{"compound": "tetragonal ordered Ba₃Al₀.₅Ga₀.₅O₅", "space_group": "I-42m, tetragonal", "method": "AM05", "remark": "doubtful: it includes the strain energy of another functional's geometry", "formation energy [eV per atom]": -2.38}
{"compound": "rutile iridium oxide", "system": "+2% [100] uniaxial strain, lateral dimensions fixed", "method": "LDA", "density of states within about 0.2 eV of the Fermi level [states/eV per atom]": 0.485, "energy relative to the unstrained cell [meV/atom]": 4.149, "uniaxial stress, positive in tension [GPa]": 6.838}
{"compound": "Ba2AlIn3Se4Te4", "space_group": "Pm", "method": "PET-MAD-S 1.6 (machine-learned potential)", "transverse speed of sound in a polycrystal [km/s]": 1.565, "elastic Debye temperature [K]": 158.8}
{"compound": "HfSnO4", "space_group": "Cmmm", "system": "-2.25% biaxial strain in the (100) plane, other dimensions held", "method": "r²SCAN", "mean distance to the nearest neighbour [Å]": 2.039, "shortest distance from O to its first shell of neighbours [Å]": 2.032}
{"compound": "Al3N2As", "space_group": "I-4m2", "system": "on the lattice of Al3N2P", "method": "GGA-PBEsol", "remark": "without LO-TO splitting", "highest zone-center phonon frequency [cm⁻¹]": 651}
{"compound": "Se4I4BrCl3", "space_group": "P1", "method": "r2SCAN+D3(BJ)", "calculated band gap [eV]": 1.06}
{"compound": "orthorhombic KS₃Tl", "space_group": "Cmc2₁, orthorhombic", "method": "LDA", "calculated band gap [eV]": 0.77}
{"compound": "monoclinic Al₂GaN₂P", "space_group": "Cm, monoclinic", "method": "GGA-PBEsol", "formation energy [eV per atom]": -0.79}
{"compound": "monoclinic As₂Bi₆La₃Sb", "space_group": "C2/m, monoclinic", "method": "LDA", "density of states within about 0.4 eV of the Fermi level [states/eV per atom]": 0.525, "energy of mixing from LaBi2Sb and LaBi2As in the P4/mmm structure [meV/atom]": 2.198}
{"compound": "Sn2HfGeP4", "space_group": "Cm", "method": "GGA-PBEsol", "volume [Å³ per atom]": 25.3}
{"compound": "orthorhombic ordered Mg₀.₂₅Zn₀.₇₅O", "space_group": "Cmmm, orthorhombic", "method": "GGA-PBEsol", "volume [Å³ per atom]": 9.7}
{"compound": "monoclinic ordered Hf₀.₅Ti₀.₅GeSi", "space_group": "C2, monoclinic", "method": "GGA-PBEsol", "volume [Å³ per atom]": 15.6}
{"compound": "tetragonal Hf₃N₄Ta", "space_group": "P4/mmm, tetragonal", "system": "fixed Hf₃ZrN₄ cell", "method": "HSE06", "density of states within about 0.2 eV of the Fermi level [states/eV per atom]": 0.272}
{"compound": "tetragonal InPd₇", "space_group": "I4/mmm, tetragonal", "system": "+2% axial strain in the [100] direction", "method": "PET-MAD-S 1.6 (machine-learned potential)", "energy relative to the unstrained cell [meV/atom]": 1.585, "uniaxial stress, positive in tension [GPa]": 1.670}
{"compound": "SrNb2Se6", "space_group": "C2/m", "method": "HSE06", "calculated band gap [eV]": 1.15}
{"compound": "rhombohedral Se₅Sn₇Te₂", "space_group": "R-3m, rhombohedral", "method": "PET-MAD-S 1.6 (machine-learned potential)", "lowest optical phonon at the zone centre (negative if imaginary) [cm⁻¹]": -38.42}
{"compound": "tetragonal FrI₂K₂ORb", "space_group": "I4mm, tetragonal", "method": "LDA", "calculated smallest direct gap [eV]": 1.110}
{"compound": "monoclinic AcInLi₂SSe₃", "space_group": "Cm, monoclinic", "method": "r2SCAN+D3(BJ)-ATM+SOC", "formation energy [eV per atom]": -1.56}
{"compound": "PdPt", "space_group": "R-3m", "method": "HSE06", "formation energy [eV per atom]": -0.02}
{"compound": "Cs2PbF2At2", "space_group": "I4/mmm", "system": "at 1.5 GPa", "method": "r2SCAN+SOC", "calculated band gap [eV]": 1.44}
{"compound": "tetragonal CoP₂RuTi", "space_group": "I-4m2, tetragonal", "method": "MS1", "volume [Å³ per atom]": 12.9}
{"compound": "monoclinic BiGe₂SbSe₅", "space_group": "Cm, monoclinic", "system": "-1% axial strain in the [100] direction", "method": "HSE06", "volume [Å³ per atom]": 27.3}
{"compound": "Cd2HgZnS4", "space_group": "Pmm2", "method": "PET-OMat-S (machine-learned potential)", "shear modulus (Hill average) [GPa]": 19.90, "Young's modulus (Hill average) [GPa]": 53.26, "Poisson's ratio (Hill average)": 0.339, "longitudinal speed of sound in a polycrystal [km/s]": 3.959, "transverse speed of sound in a polycrystal [km/s]": 1.956, "elastic Debye temperature [K]": 224.4}
{"compound": "monoclinic Ca₂ClN₂", "space_group": "C2/c, monoclinic", "method": "r²SCAN", "formation energy [eV per atom]": -1.40}